DFT results

At the DFT-HSE06 level, ThK$_4$O$_4$ (space group C2/m) shows a bulk modulus of 30 GPa.